First-principles data

* CdHgS<sub>2</sub> (11-20) surface (P3m1, #156), 4.1 Å thick layer: r2SCAN (remark: doubtful: it includes the strain energy of another functional's geometry) specific surface energy 0.29 J m⁻²
* Na<sub>2</sub>LiCoH<sub>6</sub> (110) surface (Fm-3m, #225), 9.9 Å thick layer: LDA (remark: doubtful: it includes the strain energy of another functional's geometry) specific surface energy 0.73 J m⁻²
* TiNbSb (100) surface (I4mm, #107), 8.8 Å thick layer: PBEsol specific surface energy 1.93 J m⁻²
* Mn<sub>2</sub>GaGe (110) surface (I4mm, #107), 7.7 Å thick layer: MACE-MPA-0 (machine-learned potential) specific surface energy 1.29 J m⁻²
* Rb<sub>2</sub>KAt<sub>3</sub> (11-20) surface (P-3m1, #164), 5.2 Å thick layer: BEEF-vdW (remark: doubtful: it includes the strain energy of another functional's geometry) specific surface energy 0.18 J m⁻²
* Ti<sub>2</sub>NAs (11-20) surface (R3m, #160), 9.4 Å thick layer: HSE06 (remark: doubtful: it includes the strain energy of another functional's geometry) specific surface energy 1.86 J m⁻²
* HgZn<sub>2</sub>S<sub>2</sub>Se (11-20) surface (P3m1, #156), 9.9 Å thick layer: PBEsol specific surface energy 0.33 J m⁻²
* Zr<sub>3</sub>Au (110) surface (P4/mmm, #123), 6.8 Å thick layer: EAM (force field) specific surface energy 1.25 J m⁻²
* SrCu<sub>2</sub>In<sub>5</sub> (001) surface (C2/m, #12), 4.0 Å thick layer: LDA specific surface energy 1.01 J m⁻²
* NbCu<sub>2</sub> (11-20) surface (P6/mmm, #191), 10.6 Å thick layer: PET-MAD-S 1.6 (machine-learned potential) specific surface energy 2.26 J m⁻²
* half-Heusler TiIrAs (110) surface, 10.4 Å thick layer: MACE-MPA-0 (machine-learned potential) specific surface energy 1.64 J m⁻²
* LaPdGaAl (11-20) surface (R3m, #160), 4.2 Å thick layer: r2SCAN+SOC specific surface energy 1.28 J m⁻²
* Ca3Pd2Au (Cmmm), (010) surface, 22.2 Å film: PET-OMat-S (machine-learned potential) specific surface energy 0.64 J m⁻²
* PdNiTe (010) surface (Pnma, #62), 7.5 Å thick layer: r2SCAN specific surface energy 0.87 J m⁻²
* MgSO<sub>4</sub> (magnesium sulfate) (I4<sub>1</sub>/amd, #141), (110) face, 11.6 Å thick layer: LDA (remark: doubtful: it includes the strain energy of another functional's geometry) specific surface energy 0.64 J m⁻²
* CdZn2Se3 (P31m), (10-10) surface, 6.1 Å film: Stillinger-Weber (force field) specific surface energy 0.86 J m⁻²
* UTcC<sub>2</sub> (001) surface (Pnma, #62), 5.5 Å thick layer: PBEsol specific surface energy 3.04 J m⁻²
* NiSeS (001) surface (P2<sub>1</sub>3, #198), 8.5 Å thick layer: HSE06 (remark: doubtful: it includes the strain energy of another functional's geometry) specific surface energy -0.20 J m⁻²
* Mn<sub>2</sub>AlSi (100) surface (I4/mmm, #139), 3.7 Å thick layer: PBEsol specific surface energy 1.89 J m⁻²
* Li2UBr6 (C2/m), (110) surface, 11.4 Å film: PBEsol specific surface energy 0.03 J m⁻²
* SrRuPF (100) surface (P4/nmm, #129), 10.0 Å thick layer: r2SCAN+SOC (remark: doubtful: it includes the strain energy of another functional's geometry) specific surface energy 1.31 J m⁻²
* Pt<sub>2</sub>Si<sub>3</sub> (10-10) surface (P6<sub>3</sub>/mmc, #194), 13.5 Å thick layer: SG4 (remark: doubtful: it includes the strain energy of another functional's geometry) specific surface energy 2.09 J m⁻²
* CdInAsS (11-20) surface (R3m, #160), 8.5 Å thick layer: PET-MAD-S 1.6+D3(BJ) (machine-learned potential) specific surface energy 0.60 J m⁻²
* Nb2Pt (I4/mcm), (101) surface, 6.0 Å film: r2SCAN specific surface energy 2.44 J m⁻²